First-principles data

Ca2Ag3Ge2 (C2/m)
functional: r2SCAN
Re(ε) at 633 nm: -2.2
ε_2 at 633 nm: 17

Cu3Se2 (R3m)
functional: r2SCAN
Re(ε) at 633 nm: 4.8
ε_2 at 633 nm: 1.6

ScZrMn4 (F-43m)
functional: r2SCAN
Re(ε) at 633 nm: -1.4
ε_2 at 633 nm: 21

Ca2Ir2GaAl3 (Cm)
functional: r2SCAN
Re(ε) at 633 nm: -9.1
ε_2 at 633 nm: 11

gamma''-NbNi3 (I4/mmm)
functional: r2SCAN
Re(ε) at 633 nm: 18
ε_2 at 633 nm: 36

ScNiCu (Cmcm)
functional: r2SCAN
Re(ε) at 633 nm: -3.4
ε_2 at 633 nm: 19

Mg4PdCu3 (P4/mmm)
functional: r2SCAN
Re(ε) at 633 nm: -14
ε_2 at 633 nm: 12

Mg4Ga2Sn3 (P-1)
functional: r2SCAN
Re(ε) at 633 nm: -16
ε_2 at 633 nm: 15

Ca2RuAl3 (R-3m)
functional: r2SCAN
Re(ε) at 633 nm: -2.3
ε_2 at 633 nm: 19

Y4Ir3Ge (Pmm2)
functional: r2SCAN
Re(ε) at 633 nm: -2.0
ε_2 at 633 nm: 25

MgAg6Zn6 (Immm)
functional: r2SCAN
Re(ε) at 633 nm: -26
ε_2 at 633 nm: 24

V6SiC4 (Cmcm)
functional: r2SCAN
Re(ε) at 633 nm: 0.10
ε_2 at 633 nm: 19

La4In3Ga (P4/mmm)
functional: r2SCAN
Re(ε) at 633 nm: -2.6
ε_2 at 633 nm: 22

Th5Sc3 (P4/mmm)
functional: r2SCAN
Re(ε) at 633 nm: -19
ε_2 at 633 nm: 34

HfTiCSb (P-6m2)
functional: r2SCAN
Re(ε) at 633 nm: -3.4
ε_2 at 633 nm: 20

Ti3Al (P63/mmc)
functional: r2SCAN
Re(ε) at 633 nm: 5.1
ε_2 at 633 nm: 25

Mg4NiAg3 (P4/mmm)
functional: r2SCAN
Re(ε) at 633 nm: -9.9
ε_2 at 633 nm: 16

CaPd2P (Cmcm)
functional: r2SCAN
Re(ε) at 633 nm: -1.5
ε_2 at 633 nm: 12

Nb2Rh2Pd (C2/m)
functional: r2SCAN
Re(ε) at 633 nm: 0.22
ε_2 at 633 nm: 32

Ag2Ga3Sn (Cmcm)
functional: r2SCAN
Re(ε) at 633 nm: -30
ε_2 at 633 nm: 27

Pt2TiIn (Pmmn)
functional: r2SCAN
Re(ε) at 633 nm: 3.6
ε_2 at 633 nm: 19

TiPdAg (P4/nmm)
functional: r2SCAN
Re(ε) at 633 nm: -6.2
ε_2 at 633 nm: 26

Ir2AuBe3 (P4/mmm)
functional: r2SCAN
Re(ε) at 633 nm: -3.7
ε_2 at 633 nm: 10

Ag3Zn2In (Pmmn)
functional: r2SCAN
Re(ε) at 633 nm: -20
ε_2 at 633 nm: 26